{"compound": "LiNiFeF6", "space_group": "P4_2nm", "method": "r2SCAN+U shifted to the HSE06 gap", "refractive index at 589 nm (E ⊥ c)": 1.57, "real part of the refractive index for E ∥ c at 589 nm": 1.60}
{"compound": "Ba2Sb3", "space_group": "Immm", "method": "r2SCAN+rVV10", "interband ε2 at 0.5 eV": 6.0, "interband ε2 at 0.75 eV": 7.1, "interband ε2 at 1 eV": 11, "interband ε2 at 1.25 eV": 16, "interband ε2 at 1.5 eV": 17, "interband ε2 at 2 eV": 12}
{"compound": "V2Rh5Ir", "space_group": "Amm2", "method": "r²SCAN", "unscreened free-electron (Drude) plasma energy [eV]": 4.97, "minimum principal-axis bare plasma energy ħω_p,min [eV]": 4.87, "energy of the lowest-lying plasmon [eV]": 10.28, "solar absorptance αs (opaque) [%]": 31, "visible light transmittance of a 10 nm film [%]": 5, "spectral width of the hyperbolic regime [eV]": 0.00}
{"compound": "C16H10Br12", "space_group": "P-1", "method": "r2SCAN+rVV10", "elastic tensor component C44 [GPa]": 6.3, "elastic tensor component C55 [GPa]": 7.8, "elastic tensor component C66 [GPa]": 6.3, "elastic tensor component C14 [GPa]": 0.1, "elastic tensor component C15 [GPa]": 1.3, "elastic tensor component C16 [GPa]": 0.5}
{"compound": "CuN4O10", "space_group": "P2_1/m", "method": "r2SCAN+U+rVV10", "dNN(N–O) [Å]": 1.09, "dNN(Cu–O) [Å]": 1.96}
{"compound": "Cs2KGdAt6", "space_group": "Fm-3m", "method": "r2SCAN+rVV10", "formation energy from the elements [eV/atom]": -1.43}
{"compound": "Fe2Pd3Cu3", "space_group": "Immm", "method": "r²SCAN", "modulus of elasticity in shear [GPa]": 51.1, "Young's modulus [GPa]": 139, "Poisson's coefficient ν": 0.36, "mass per unit volume [g/cm3]": 9.90, "modulus of hydrostatic compression [GPa]": 170, "elastic anisotropy (universal index)": 3.1}
{"compound": "Fe2Ga", "space_group": "P63/mmc", "method": "r²SCAN", "L* value": 78, "colour parameter a*": -1, "b*": 3, "colour coordinate C* (CIELAB)": 3}